Sb2SSeTe (space group R3m), biaxially strained by +0.75% in the (0001) plane
functional: PBE+D3
hole mass (harmonic mean over directions): 0.205 m_e
energy relative to the unstrained cell: 0.771 meV/atom
mean in-plane stress, positive in tension: 0.617 GPa

YN (space group F-43m)
functional: PET-MAD-S 1.6 (machine-learned potential)
bulk modulus: 113 GPa

NbReS2Se2 (space group P-6m2), biaxially strained by +1.5% in the (0001) plane
functional: PBE+D3(BJ)
volume: 19.7 Å³/atom

Ir2ZnC2 (space group I4/mmm), in the unit cell of Ir2ZnB2
functional: PBE
density of states within about 0.2 eV of the Fermi level: 0.369 states/eV per atom

RuMo4 (space group I4/mmm), at 3 GPa
functional: PBE
volume: 15.5 Å³/atom

CeRu2Si2 (space group I4/mmm)
functional: SevenNet-0 (machine-learned potential)
lowest optical phonon at the zone centre (negative if imaginary): 78.87 cm⁻¹

pyrargyrite (silver orthothioantimonite), at 2 GPa
functional: r2SCAN
hole mass (harmonic mean over directions): 0.437 m_e

MoCo2NiSi8 (space group R3m)
functional: GFN1-xTB (tight binding)
remark: doubtful: it relaxed to a cell whose proportions differ from the given one's by over 8%
volume: 15.8 Å³/atom

zinc-blende beryllium monosulfide
functional: GW (G0W0@LDA)
calculated band gap: 4.68 eV
experiment: band gap = 5.5 eV

defect chalcopyrite manganese gallium sulfide
functional: PBE
largest spin moment on one atom: 4.118 μB

Gd3La5Ir2Pb2 (space group F-43m)
functional: PBE+U
lattice constant a: 14.29 Å

HfAuAl (space group F-43m)
functional: PBEsol
lattice constant a: 6.212 Å
density: 11.15 g/cm³
mean distance to the nearest neighbour: 2.690 Å

CoPtPdRu (space group Pmmm)
functional: PET-OMat-S (machine-learned potential)
volume: 14.0 Å³/atom

ordered Ba0.5Sr0.5ZrO3 (space group Fm-3m)
functional: r2SCAN
energy of formation: -3.62 eV/atom

LaRu2Cd2B (space group P4/mmm), biaxially strained by +4.5% in the (001) plane
functional: PET-MAD-S 1.6 (machine-learned potential)
energy relative to the unstrained cell: 46.11 meV/atom
mean in-plane stress, positive in tension: 8.578 GPa

Ag2B (space group P42/mnm)
functional: PET-MAD-S 1.6 (machine-learned potential)
energy of formation: 0.79 eV/atom